1. cyclic fragment cyclo[C(CH3)CH2CH2CHCH] on the Si-terminated PtSi(011) slab (cell axes b < a < c): r2SCAN+rVV10//rev-vdW-DF2 (remark: the same calculation in rev-vdW-DF2 missed its lab check) formation energy ΔE_f with respect to gaseous CH4 and H2 4.41 eV
2. polar o-ZrO2 co-doped with cation-site Al (6.25%) and anion-site F (3.12%), stress-free, single Zr30Al2O62F2 special quasirandom structure, collective polarization reversal through the Pbcm intermediate with oxygen crossing the cation planes: DFT (LDA) (remark: not checked against measurements) polarization reversal barrier 119.0 meV per formula unit, energy of the polarization-reversed state with respect to the starting state, for a fixed dopant arrangement 6.1 meV per formula unit, half of the polarisation reversal 2P_s along the c-axis 70.2 μC/cm²
3. amorphous-phase Si4O5N2, reaction Si-N + NH3 → Si-NH2 + H-N of one molecule with one Si-N bond, a single 1.71 Å bond taken as typical, Si under attack has 1 Si–O and 3 Si–N bonds, leaving N bridges 3 Si with angles of 113° and 119° to the attacked bond: r2SCAN+rVV10 (remark: a learned potential made the glass; other bonds change too) ZPE(pre-reaction complex) − ZPE(free molecule) − ZPE(empty glass) 0.15 eV
4. gaseous SiH3(CF3), name: (trifluoromethyl)silane: ωB97M-V//ωB97X-D3(BJ) F(2p) character of the hole left by vertical ionisation 43 %, Si(3p) character of the hole left by vertical ionisation 21 %, C(2p) character of the hole left by vertical ionisation 15 %, H(1s) character of the hole left by vertical ionisation 9 %, C(2s) character of the hole left by vertical ionisation 7 %, portion of the vertically ionised orbital falling outside the shells occupied in the free atoms 5 %